First-principles data

## V4Pd in I4/m, (100) surface
r²SCAN+rVV10 results
work function: 4.02 eV

## Ti$_7$Mn$_8$Sn$_5$ in I4/m, no. 87, (211) surface
r2SCAN meta-GGA results
surface energy σ: 1.53 J/m²

## PdAsS in P213
r²SCAN+DMFT at 600 K with a fixed double counting results
magnetic-ion contribution to the states at the poorer edge of the DMFT gap (0 if there is no gap or a wide band sets it): 0.00 %

## Sc$_3$VFe$_5$ in R-3m, no. 166, double counting: fixed, bands: pbesol, kelvin: 600
PBEsol+DMFT at 600 K with a fixed double counting results
magnetic-ion contribution to the states at the poorer edge of the DMFT gap (0 if there is no gap or a wide band sets it): 0.00 %

## Sr2La2Mn3AlSi4B12 in C2, (20-1) surface
r2SCAN meta-GGA results
surface energy σ: 1.36 J/m²

## Ca$_2$Ag$_2$SiO$_5$ in C2, no. 5
r2SCAN meta-GGA results
calculated electronic band gap: 0.61 eV

## MnCoIrSi in F-43m, no. 216
r2SCAN meta-GGA results
incompressibility: 241 GPa

## Ti$_6$NH in P-31c, no. 163
r2SCAN meta-GGA results
V/N: 13.5 Å³ per atom

## Ag$_2$HfVO$_5$ in P-3, no. 147
r²SCAN+U results
ρ: 6.01 g/cm³
decomposition energy (negative if stable): 75 meV/atom
DOS at E$_F$: 0.11 per eV per atom

## Ir$_2$O$_3$ in R-3c, no. 167, NSP calculation
r2SCAN meta-GGA results
E$_f$: -0.48 eV per atom

## FeCoGe2 in R3m
r2SCAN meta-GGA results
remark: the magnetic order is undecided
largest site-resolved magnetic moment: 3.03 μ_B
net magnetization: 0.74 T
absolute value of the spin polarization at E$_F$: 22 %
lowest energy among non-FM spin configurations, referenced to FM: 0.0 meV per magnetic atom

## Mn$_2$BiSb in Pmmn, no. 59
r2SCAN meta-GGA results
largest site-resolved magnetic moment: 4.00 μ_B
net magnetization: 0.98 T
absolute value of the spin polarization at E$_F$: 7 %
lowest energy among non-FM spin configurations, referenced to FM: 74 meV per magnetic atom